Simulation summary

HSE06@PBE predicts that CsKTeCl6 (space group F-43m) (-1% uniaxial strain along [110]) has a theoretical energy band gap of 3.45 eV.

revPBE gives SnZrHfSe₆ (space group P3m1, #156) a theoretical energy band gap of 0.35 eV.

GW (G0W0 from PBE) gives Ru₄GeSi₃ (space group R3, #146) (uniaxial strain ε = +1.5% along [0001]) (remark: doubtful: the step to a band edge, which was taken from another method's bands, may not hold here) a theoretical energy band gap of 0.27 eV.

DFT-r2SCAN predicts that Ti4AlSiC2 (space group Pm) has a theoretical energy band gap of 0.00 eV.